Simulation summary

At the r²SCAN+U level, MgMoF5 [C2/c] shows a mean Mo spin moment together with the spin it induces in its surroundings of 3 Bohr magnetons.
According to r²SCAN+rVV10, HgSn2Br4 [#9] has an average volume of mercury atoms by Bader partitioning of 33.8 Å³, an average volume of tin atoms by Bader partitioning of 24.8 Å³ and an average volume of bromine atoms by Bader partitioning of 37.5 Å³.
According to r²SCAN, ThVO4Cl [C2/m] has an energy separation between the two highest valence bands of 0.14 eV.
According to r²SCAN+rVV10, K2NaEuCl6 [#166] has an in-plane electron effective mass m*ab of 8.2 m_0 and an electron effective mass along c of 4.0 m_0.
According to GW (G₀W₀@r²SCAN), tungsten(VI) oxide [#113] has a theoretical band gap Eg of 2.75 eV. Experiment gives WO3 (P21/c) a band gap of 2.6 eV (n-type).
According to r²SCAN, VNiIrGa [#119] (remark: metallic, and in good metals electrons carry most of the heat) has a B/G ratio of 2.90, a vl of 5.32 km/s, a shear-wave speed cs of 2.59 km/s, a Debye velocity of 2.91 km/s, a Debye temperature of 369 K and a minimum phonon thermal conductivity of 1.1 W/(m K).
At the r²SCAN level, LiCdPdF6 [P42nm] shows a m*_DOS (electrons) of 2.0 m_0, a Nc at 300 K of 7e+19 cm⁻³, an energy offset of the next same-spin conduction band of 0.00 eV, a separation between Ec↑ and Ec↓ of 0.55 eV, a DOS effective mass m*_DOS (holes) of 27 m_0 and an effective density of states at the valence band edge at 300 K of 3.6e+21 cm⁻³.
According to r²SCAN+rVV10, BaSrRhZn [#160] has a G-modulus of 8.3 GPa, a Young's modulus of 22.4 GPa, a Poisson's ratio σ of 0.35, a ρ_calc of 4.82 g/cm3, a bulk modulus B of 21.5 GPa and a universal anisotropy index A^U of 3.3.
According to r²SCAN, BaGa3Al4 [#123] has a reflectivity at 450 nm of 68 %, a reflectivity at 550 nm of 60 %, a reflectivity at 633 nm of 64 % and a reflectivity at 650 nm of 65 %.
At the r²SCAN level, LaCu3S3 [R-3] shows an incompressibility of 79 GPa.
At the r²SCAN level, ScTiCu4In2 [#123] shows a G-modulus of 55.1 GPa, a Young's modulus of 143 GPa, a Poisson's ratio σ of 0.30, a ρ_calc of 7.74 g/cm3, a bulk modulus B of 120 GPa and a universal anisotropy index A^U of 1.8.
According to r²SCAN, Ta6Fe5Co [Immm] has a main component Vzz of the EFG tensor at Co of 0.35 ×10²¹ V/m², a Co quadrupolar asymmetry parameter ηQ of 0.14, an abs(CQ) for Co of 3.59 MHz and a highest NQR transition frequency for Co of 0.767 MHz.